## amorphous InGaZnO4 (cooled at 3 K/ps), Zn atom (bonded to 4 O; 3.28 Å from the defect) at interstitial H (charge -1; as a hydroxyl; nearest metals Ga at 2.4 Å, In at 2.5 Å, In at 2.8 Å, In at 3.2 Å and Zn at 3.3 Å)
DFT-r2SCAN results
remark: such values missed their lab check; a learned potential made the glass; it may ionize in a larger cell; metals trap two of the electrons, and in HSE06 such forms are almost never as stable as charge +1; includes a lasting rearrangement of the glass
⁶⁷Zn quadrupole coupling C_Q (eQV_zz/h): -26.5 MHz
asymmetry parameter of the nuclear quadrupole interaction: 0.46